| crystal | symmetry | system | theory | K0 [GPa] | experiment |
|---|---|---|---|---|---|
| Ga2TeSe | P3m1, no. 156 | - | r2SCAN+D3(BJ) | 26 | - |
| trigonal Te | P3221 | - | GGA-PBE | 20 | bulk modulus = 23 GPa (measurement temperature between 1 and 300 K) |
| CdZnSc4O8 | F-43m, no. 216 | - | MACE-MPA-0 (machine-learned potential) | 144 | - |
| Ba2YBiO6 | Fm-3m, no. 225 | fixed Ba2YNbO6 cell | r²SCAN | 163 | - |